compound & symmetry & case & theory & remark & result \\
\hline
MgO & Fm-3m & Cu on Mg's site, charge +1, spin 1, about Oh symmetry, nucleus: Mg with 6 O at 2.08 to 2.11 Å, 2.98 Å from the atom with the most spin, mean of 12 alike & DD-PBE0 on HSE06 geometries & - & spin-up minus spin-down electron count in the atom's Voronoi cell -0.002 electrons \\
TiSi$_2$ & Cmcm & vacancy-assisted Cr migration, substituting for Ti, with an Ti vacancy partner, cell setting a < c < b & r2SCAN & not checked against measurements; an upper bound; activation energies built on it missed their lab check & migration energy along [001] 4.84 eV; upper limit of the migration energy within the (010) plane 5.29 eV; upper limit on the migration energy for diffusion in all three dimensions 6.44 eV; maximum saddle-point energy of the dopant-moving jumps, with the lowest dopant–vacancy pair as zero 3.12 eV \\